Crystal & Case & Theory & Nearest-neighbor Mg-Se distance (charge state +2) [Å] \\
\hline
clausthalite (lead selenide) & magnesium in an interstitial position & DFT-HSE06 & 2.57 \\